Computed values

crystal & space group & case & method & remark & result \\
\hline
Ru6Si4SrTi & P6/mmm, no. 191 & - & SevenNet-0 (machine-learned potential) & - & lowest optical phonon at the zone centre (negative if imaginary) -121.5 cm⁻¹ \\
MnNbTaV3 & R3m, no. 160 & - & MACE-MPA-0 (machine-learned potential) & - & lowest optical phonon at the zone centre (negative if imaginary) 140.5 cm⁻¹ \\
BGaPSb & R3m, no. 160 & - & PBE & - & lowest optical phonon at the zone centre (negative if imaginary) 39.99 cm⁻¹ \\
GaLiMo2O8 & P-1, no. 2 & -3.6% biaxial strain in the (010) plane, other dimensions held & r2SCAN & - & lowest optical phonon at the zone centre (negative if imaginary) 75.67 cm⁻¹; mean electronic relative permittivity 3.769; long-wavelength refractive index (mean over directions) 1.942 \\
t-Te & - & -0.8% uniaxial strain along [11-20] & PBE+D3(BJ) & - & lowest optical phonon at the zone centre (negative if imaginary) 80.02 cm⁻¹ \\
cubic Laves phase MgZn2 & - & - & PBE & - & lowest optical phonon at the zone centre (negative if imaginary) 70.60 cm⁻¹ \\
Hg6SSe5 & R3 & - & Stillinger-Weber (force field) & - & lowest optical phonon at the zone centre (negative if imaginary) 46.74 cm⁻¹ \\
MgZn2HgSe4 & Pmm2 & +1% biaxial strain in the (001) plane, other dimensions held & PBE & - & lowest optical phonon at the zone centre (negative if imaginary) 27.79 cm⁻¹ \\
cadmoselite (CdSe) & - & +1.5% uniaxial strain along [0001] & optB88-vdW & - & lowest optical phonon at the zone centre (negative if imaginary) 29.56 cm⁻¹ \\
AgAuCl2 & R-3m, no. 166 & - & PET-OMat-S (machine-learned potential) & doubtful: it relaxed to a cell whose proportions differ from the given one's by over 8% & lowest optical phonon at the zone centre (negative if imaginary) -98.72 cm⁻¹ \\
Na2HgO2 & I4/mmm & +1.2% shear strain between [100] and [001] & LDA & doubtful & lowest optical phonon at the zone centre (negative if imaginary) 103.9 cm⁻¹ \\
AlAs4Ga3 & Pmm2, no. 25 & - & GFN1-xTB (tight binding) & - & lowest optical phonon at the zone centre (negative if imaginary) 56.68 cm⁻¹ \\